When the (11-20) face of hexagonal CaAuAs [P6<sub>3</sub>mc] (11.0 Å thin film) is calculated with r²SCAN, the IP is 4.03 eV.
When the (010) face of rhombohedral ordered PbS<sub>0.6</sub>Te<sub>0.4</sub> [R-3m] (8.7 Å thin film) is calculated with DFT-LDA, the IP is 4.89 eV.
We ran GGA-PBEsol on the (010) face of monoclinic RbAgHgSe<sub>2</sub> [C2/m] (8.8 Å thin film) and found that its IP is 4.23 eV.
We ran HSE on the (100) face of orthorhombic TiCo<sub>2</sub>NiSi<sub>2</sub> [Pmn2<sub>1</sub>] (3.6 Å thin film) and found that its IP is 4.05 eV.
When the (100) face of orthorhombic MgCd<sub>2</sub>Hg<sub>2</sub>Te<sub>5</sub> [Imm2] (9.2 Å thin film) is calculated with GGA-PBEsol, the IP is 5.21 eV.
We ran TASK on the (11-20) face of rhombohedral Ca<sub>2</sub>AsI [R-3m] (10.8 Å thin film) and found that its IP is 3.71 eV.
When a sheet of CoO8Cl2 is calculated with GGA-PBEsol, the IP is 6.91 eV.
We ran GGA-PBEsol on the (010) surface of FrZnI3 [Cmc21] (14.7 Å film) and found that its IP is 5.86 eV.